At the DFT (r2SCAN) level, SrLaCu10 [Pmmm, #47] shows a unscreened plasma energy of free electrons of 4.59 eV, a least unscreened plasma energy over polarisations of 3.67 eV, a lowest plasmon of 8.09 eV, a plasmonic quality −ε1/ε2 at 633 nm of 0.86, a sunlight absorbed by an opaque piece of 30 % and a daylight through a 10 nm film of 40 %.
At the DFT (r2SCAN) level, CaNi4Ga4 [P42/nmc, #137] shows a unscreened plasma energy of free electrons of 4.27 eV, a least unscreened plasma energy over polarisations of 4.00 eV, a lowest plasmon of 14.37 eV, a plasmonic quality −ε1/ε2 at 633 nm of 0.35, a sunlight absorbed by an opaque piece of 40 % and a daylight through a 10 nm film of 34 %.
According to DFT (r2SCAN), Ca2Pt2In3Ge [Cm, #8] has a unscreened plasma energy of free electrons of 4.45 eV, a least unscreened plasma energy over polarisations of 4.00 eV, a lowest plasmon of 12.42 eV, a plasmonic quality −ε1/ε2 at 633 nm of 0.15, a sunlight absorbed by an opaque piece of 42 % and a daylight through a 10 nm film of 30 %.
According to DFT (r2SCAN), Cu3Zn2 [Fdd2] has a unscreened plasma energy of free electrons of 7.25 eV, a least unscreened plasma energy over polarisations of 6.69 eV, a lowest plasmon of 13.01 eV, a plasmonic quality −ε1/ε2 at 633 nm of 0.80, a sunlight absorbed by an opaque piece of 27 % and a daylight through a 10 nm film of 25 %.